Compound & Symmetry & Method & Result & experiment \\
\hline
La2NiIrZn4 & Amm2 & r²SCAN & resistivity times mean free path along worst axis 29.8 ×10⁻¹⁶ Ω m² & - \\
Zr4RhC2 & Cmcm & r²SCAN & mean interband ε2 from 800 to 2500 nm 42 & - \\
Ca-Ir-Pt-Sn compound Ca2IrPt3Sn4 & P-4m2 & r²SCAN & states at the Fermi level per eV per atom of its element (Ca 3d) 0.29; states at the Fermi level per eV per atom of its element (Ir 5d) 0.49; states at the Fermi level per eV per atom of its element (Pt 5d) 0.22; states at the Fermi level per eV per atom of its element (Sn 5s) 0.034; states at the Fermi level per eV per atom of its element (Sn 5p) 0.34 & - \\
Y-Sc-Ir compound YScIr & C2/m & r²SCAN & formation energy -0.8 eV per atom & - \\
CuGeNO & Pmc21 & r²SCAN shifted to the HSE06 gap & refractive index at 589 nm (along a) 2.41; refractive index at 589 nm (along b) 2.11; refractive index at 589 nm (along c) 2.27 & - \\
GeMgSe2 & P-3m1 & r²SCAN & mean Bader basin volume (Mg) 6.2 Å³; mean Bader basin volume (Ge) 18.1 Å³; mean Bader basin volume (Se) 31.8 Å³ & - \\
barium indium titanium selenide (Ba2InTiSe5) & Cmc21 & r²SCAN+rVV10 shifted to the HSE06 gap & refractive index at long wavelengths 2.49; electronic permittivity 6.21; refractive index at 589 nm 2.76; birefringence at long wavelengths 0.083; birefringence at 589 nm 0.342; onset of direct absorption at 1 per μm 2.12 eV & - \\
Ca-Ni-Cu compound Ca2NiCu2 & Immm & r²SCAN & states at the Fermi level 0.51 per eV per atom & - \\
molybdenum manganese gallium nitride (Mo2MnGaN) & P4/mmm & r²SCAN & volume 13 Å³ per atom & - \\
NaSm(SeO3)(SeO4) & P21/c & r²SCAN & formation energy -1.8 eV per atom & - \\
Ga2Te3 & C2/m & r²SCAN+rVV10 & energy above hull 101 meV/atom; cohesive energy 3.00 eV/atom; density 5.51 g/cm³; formation energy with spin-orbit coupling -0.277 eV/atom & Ga2Te3 (F-43m): cohesive energy 3.04 eV per atom (heats of formation); Ga2Te3 (cubic, F-43m): density 5.57 g/cm³ (298 K); Ga2Te3 (α, F-43m): formation enthalpy -239 kJ/mol \\
Pd2Te2Se & P21/m & r²SCAN & elastic constant (C44) 32.0 GPa; elastic constant (C55) 14.7 GPa; elastic constant (C66) 13.7 GPa; elastic constant (C15) 2.8 GPa; elastic constant (C25) -1.2 GPa; elastic constant (C35) 6.2 GPa & - \\
magnesium tantalum vanadium oxide (MgTaVO6) & P42nm & r²SCAN & electron mass (in the ab plane) 3.4 m_e; electron mass (along c) 1.7 m_e & - \\
C11H21O2P & P-1 & HSE & calculated least direct gap 5.34 eV; calculated band gap with spin-orbit coupling 5.32 eV & - \\
C2H10Cr2N2O7 & C2/c & HSE & calculated band gap 4.2 eV & - \\
Cs3TiF6 & Immm & r²SCAN+U & electron density of states mass 4.4 m_e; effective density of conduction states at 300 K 2.4e+20 per cm³; distance to the next conduction band of its spin 0.01 eV; distance to the conduction bottom of the other spin 0.57 eV; hole density of states mass 15 m_e; effective density of valence states at 300 K 1.5e+21 per cm³ & - \\